First-principles data

Calculations on an N atom (bonded to 2 C and Ti; one of 2 alike) of intact adsorbed Ti(NMe2)4 on p(2×2) asymmetric-dimer reconstruction of clean Si(100) (adsorption density 0.85 nm⁻²) with r2SCAN ΔSCF on r2SCAN+rVV10 geometries (remark: its lab check passed, but had no case like this; partly dissociated, with a bond stretched by over 18%) yield a binding energy E<sub>b</sub> of the nitrogen 1s level with respect to the vacuum level of the surface without adsorbates (calibrated to one measured line) of 403.10 eV. With ωB97X-D3(BJ), we obtain for gaseous GaMe(tBu) (name: (tert-butyl)(methyl)gallium) a q<sub>Hirshfeld</sub>(Ga) of 0.29 e, a Hirshfeld (stockholder) charge of the coordinated methyl group of -0.17 e, a net charge on the tert-butyl ligand from Hirshfeld population analysis of -0.13 e, a Hirshfeld spin density on Ga of 0.70, an integrated Hirshfeld spin density on the methyl group of 0.12 and a Hirshfeld spin population on the tert-butyl ligand of 0.18. Calculations on the gas-phase reaction HfCl4 + Si(OH)(CH3)(OSiH3)2 → Hf(OSi(CH3)(OSiH3)2)Cl3 + HCl (second reactant: a molecular model of a silanol beside a methyl; surface modeled: a low-k organosilicate) with PW6B95-D3(BJ)//ωB97X-D3(BJ) (remark: not checked against measurements; the saddle lies below the separated products; another of the model's groups binds in the highest saddle, which may lie too low) yield an activation enthalpy at 298 K relative to the separated reactants on the singlet surface of -33.2 kJ mol⁻¹. With r2SCAN+rVV10, we obtain for the reaction Hf(NMe2)4 → Hf(NMe2)3* + NMe2* (Hf(NMe2)4 = tetrakis(dimethylamido)hafnium) at a full inhibitor layer of benzaldehyde (bound by benzaldehyde → C7H5O* + ½ H2; 2.5 per nm²), less one molecule per cell, on clean (0001) facet of Ru (cell footprint 1.57 nm²) (remark: not checked against measurements; the inhibitors move aside, over an unknown barrier) a transition-state energy referenced to the reactants at infinite separation of 0.43 eV, an activation energy from the adsorbed state of 1.36 eV, a ΔE<sub>TS</sub> = E<sub>TS</sub>(with inhibitor) − E<sub>TS</sub>(without inhibitor), best site on each surface of 3.62 eV and a ΔE<sub>r</sub> for forming the adsorbed products from the non-interacting reactants of -1.72 eV. Calculations on w-GaN:La with La at 8.33% of cation sites ((0001) monodomain film, in-plane biaxial strain -3%, a single quasi-random Ga<sub>44</sub>La<sub>4</sub>N<sub>48</sub> configuration) with DFT-LDA (remark: not checked against measurements) yield a piezoelectric coefficient e<sub>33</sub> of 0.60 C/m², a piezoelectric coefficient e<sub>31</sub> of -0.77 C/m², a piezoelectric coefficient e<sub>15</sub> of -0.59 C/m² and a piezoelectric modulus e<sub>31</sub>,f of a laterally clamped film of -0.97 C/m². With r2SCAN meta-GGA, we obtain for the Gd<sub>Zr</sub> defect in ordered Hf<sub>0.5</sub>Zr<sub>0.5</sub>O<sub>2</sub> in P2<sub>1</sub>, monoclinic (alloy with ordered site occupancies) a d<sub>min</sub>(Gd–O), q = 0 of 2.17 Å and a magnitude of the Gd displacement from its lattice site for defect charge 0 of 0.05 Å. Calculations on the B<sub>i</sub> defect in hafnium dioxide in Pca2<sub>1</sub>, orthorhombic with r2SCAN meta-GGA yield a Bader charge of the B atom in charge state +3 of 2.40 e, a Bader charge of the B atom in charge state +1 of 1.33 e and a Bader charge of the B atom in charge state -1 of 0.24 e. Calculations on gaseous WOCl3⁻ (triplet, anion of: trichlorooxotungsten) with ωB97X-D3(BJ) yield a zero-point vibrational energy of 0.166 eV, a lowest harmonic frequency of 46 1/cm and a maximum harmonic vibrational wavenumber of 1009 1/cm.